formula  space group  system  functional  remark  E_surf [J/m²]
PtNiGeSi  Pmc21  (010) surface plane, 12.0 Å thick layer  revPBE  doubtful: it includes the strain energy of another functional's geometry  1.54
InBi  P4/nmm  (100) surface plane, 7.3 Å thick layer  DFT-LDA  -  0.57